First-principles data

According to PBE0-D3(BJ) on r2SCAN+rVV10 geometries, the reaction Ge-Se + HBr → Ge-Br + H-Se of one molecule with one Ge-Se bond in amorphous GeSe2 (at one 2.51 Å bond picked as typical, with the attacked Ge bonded to 3 Se and 1 Ge, and the leaving Se to 3 Ge at angles of 105° and 111° to the bond) (remark: a learned potential made the glass) has a theoretical E$_g$(Γ) before the molecule arrives of 2.25 eV, a theoretical band gap E$_g$ of the simulation cell (Γ point, pre-reactive complex) of 2.25 eV and a theoretical E$_g$(Γ) of the product cell of 2.26 eV.
At the rev-vdW-DF2 level, atomic Cl adsorbed on Si-terminated MnP-type RhSi(011) (axes b < a < c) precovered with 12.6 Si per nm² (simulation cell of 1.58 nm² in the surface plane) (remark: this method missed its lab check on clean surfaces; the surface itself rearranges; the search may have missed a lower arrangement of the layer) shows an adsorbate binding energy (negative = attractive) of -3.54 eV and an adsorption energy difference from the bare surface (positive if weaker) of 0.09 eV.
At the RPBE//r2SCAN+rVV10 level, the etch step (*C)3Si• + Cl2(g) → (*C)3SiCl + Cl(g) (the dangling bond taking Cl from Cl2) on 4H-SiC(0001) slab whose top-layer Si atoms are each capped with a single H (periodic slab with a lateral area of 0.98 nm²) (remark: r2SCAN+rVV10 missed its lab check on barriers; no saddle was found; on the hexagonally stacked one of this polytype's two terraces; semilocal DFT tends to lower or remove radicals' barriers) shows an overall activation energy (maximum energy rise from any state to any later state, desorption included) of 0.11 eV.
At the harmonic transition-state theory on rev-vdW-DF2 level, the reaction Co(iPr-amd)2* → Co(CH3CH(CH2)NC(CH3)NCH(CH3)CH3)(iPr-amd)* + H* on Co/Si-terminated CoSi(100) precovered with 3.8 I per nm² (1.56 nm² cell, iPr-amd: N,N'-diisopropylacetamidinate) (remark: this method missed its lab check on clean surfaces' barriers; the barrier may be too high, as the path starts above the reactants' lowest state; the search may have missed a lower arrangement of the layer; may be too fast, as any rise to the separated fragments isn't counted) shows a log10 k$_{fwd}$ (s⁻¹) at 200 °C of 3.1, a log10 k$_{fwd}$ (s⁻¹) at 300 °C of 4.7 and a log10 k$_{fwd}$ (s⁻¹) at 400 °C of 5.8.
According to LAK on r2SCAN geometries, an O atom (bonded to 2 In, 1 Ga and 1 Zn at 1.89 to 2.30 Å) in amorphous indium gallium zinc oxide with an atomic ratio of In:Ga:Zn = 2:1:3 (defect-free, melt-quenched sample 6) (remark: such values missed their lab check; a learned potential made the glass) has a ¹⁷O quadrupolar coupling constant C_Q of -1.88 MHz.
At the r2SCAN+rVV10//rev-vdW-DF2 level, CH$_3$CH$_2$I(a) → CH$_3$CHI(a) + H(a) on the Pt(111) facet (remark: the same calculation in rev-vdW-DF2 missed its lab check) shows an activation energy from the adsorbed reactant of 0.99 eV and a transition-state energy relative to the gas-phase reactant of -0.48 eV.
According to HSE06 ΔSCF on r2SCAN+rVV10 geometries, a C atom (in C5HF6O2, which has no bond to the surface; bonded to 3 F and C; one of 2 alike) of reacted hexafluoroacetylacetone (enol) (split into C5HF6O2 (with no bond to the surface) and H (on N)) on GaN(0001), with NH2 on three in four of the top Ga atoms and NH3 on the rest (coverage 0.95 per nm²) (remark: not checked against measurements; the slab has an unscreened polarization field; other products may be lower) has a C 1s BE shift relative to the free Hhfac molecule (C bonded to 3 F and C), 2-atom average of -2.89 eV.
At the DD-r2SCAN level, the Sc$_\text{Hf}$-Si$_\text{Hf}$ complex in ferroelectric orthorhombic HfO$_2$ (global-minimum configuration found for each charge state) (remark: the pair may not be bound; not checked against measurements) shows a (3−/2−) charge transition level above the VBM of 5.95 eV, a pressure coefficient of ε(-2/-3) − E$_V$ of 36 meV/GPa and a pressure coefficient of E$_C$ − ε(-2/-3) of -25 meV/GPa.
At the HSE06 ΔSCF on r2SCAN geometries level, an In atom (neighbours O at 2.02, 2.03, 2.10 and 2.10 Å; nearest metal Ga at 3.14 Å; 2.27 Å from the defect) at an O vacancy (charge +2; the missing O was bonded to 3 In and 1 Ga; nearest metals In at 2.3 Å, Ga at 2.4 Å, In at 2.5 Å, In at 3.2 Å and Ga at 3.5 Å) in amorphous In-Ga oxide (In:Ga = 2:1) (remark: not checked against measurements; a learned potential made the glass; without the cell's charged background, about 0.2 eV higher per unit of positive charge) shows an In 3d core-level shift (CLS) from the mean In binding energy in the pristine film of 0.73 eV.
At the r²SCAN level, an O atom (bonded to 4 In; 3.37 Å from the defect) at interstitial H (charge -1; as a hydroxyl; nearest metals Zn at 2.2 Å, In at 2.3 Å, In at 2.6 Å, In at 2.8 Å and In at 3.4 Å) in indium zinc oxide (amorphous, 5 In per 1 Zn) (remark: not checked against measurements; a learned potential made the glass; it may ionize in a larger cell; metals trap two of the electrons, and in HSE06 such forms are almost never as stable as charge +1; without the cell's charged background, about 0.2 eV higher per unit of positive charge; with the core hole its sign may differ) shows an initial-state O 1s binding energy relative to the average for oxygen in the defect-free film of -0.13 eV and an initial-state ΔBE(O 1s) vs. the same atom without the defect of -0.07 eV.
At the vdW-DF2 level, CoCp2 adsorbed on W(110), with half a layer of O in threefold hollows (2×1) (coverage 0.88 per nm², intact) (remark: not checked against measurements) shows an electronic adsorption energy ΔE$_{ads}$, exothermic negative of -1.06 eV.
At the r2SCAN on r2SCAN+rVV10 geometries level, a surface Ti atom (bonded to 5 O, and to O of the adsorbate; 1.3 Å below the adsorbate-free surface's top heavy atom; one of 2 alike) beside reacted acetic acid (split into C2H3O2 (on Ti) and H (on O)) on bare (110)-oriented surface of rutile-structured TiO$_2$ (areal coverage of 0.87 per square nanometer) (remark: other products may be lower; less sure, as electrons probably drifted into a level that the hole pulls down) shows an atoms-in-molecules (AIM) charge on Ti with the core vacancy present and its charge counted of 2.12 e.
At the binary-encounter-Bethe (BEB) theory on G0W0 levels//ωB97X-D3(BJ) level, gaseous Ca(OH)2 (name: dihydroxocalcium) (remark: not checked against measurements) shows an electron collisional ionisation rate coefficient in a Maxwellian plasma with kT_e = 2 eV of 3.1e-16 m³/s, an electron collisional ionisation rate coefficient in a Maxwellian plasma with kT_e = 3 eV of 2.3e-15 m³/s, an electron collisional ionisation rate coefficient in a Maxwellian plasma with kT_e = 5 eV of 1.3e-14 m³/s and an electron collisional ionisation rate coefficient in a Maxwellian plasma with kT_e = 10 eV of 6e-14 m³/s.
At the r2SCAN+rVV10 level, the band of the O-H stretch of weakly hydrogen-bonded OH bonded to Si (the lower in wavenumber of 2 such; 4 modes per cell) at the reacting site before the step O-H* + MoOCl4 → O-MoOCl3* + HCl on (101) surface of α-cristobalite SiO$_2$ with 4.9 Q³ silanols/nm² (lateral cell size 1.6 nm²) shows an average interatomic distance in the bonds that stretch of 0.968 Å, an axial component of the bond's Cartesian interatomic force constant of 47.1 eV/Å² and a H···O hydrogen bond distance of 2.30 Å.
At the GGA-PBEsol level, hydrogen impurity diffusion along the Σ7 [$\bar{1}$11](321) STGB of FCC iridium (remark: the same calculation in r2SCAN missed its lab check) shows an Arrhenius activation energy for diffusion along [$\bar{1}$11], including any point-defect formation term of 0.25 eV, an Arrhenius activation energy for diffusion along [1$\bar{4}$5], including any point-defect formation term of 0.43 eV, an activation energy difference relative to bulk diffusion, along the easiest direction of -0.18 eV and an effective boundary activation energy with segregation, Q$_{gb}$ + E$_{seg}$, minus the bulk activation energy (lowest-Q direction) of -0.89 eV.
At the rev-vdW-DF2 level, MoO$_2$ on Mo$_3$Si(110) with Si termination and an O precoverage of 8.9 per nm² (simulation cell of 1.35 nm² in the surface plane) (remark: the surface itself rearranges; the layer rearranges into a lower form than its reference; the layer has a lower arrangement that the search missed) shows a q$_{Bader}$(ads) of -1.45 e, a work function change upon adsorption, ΔΦ of 0.03 eV and a largest harmonic frequency of the adsorbed species of 691 cm^-1.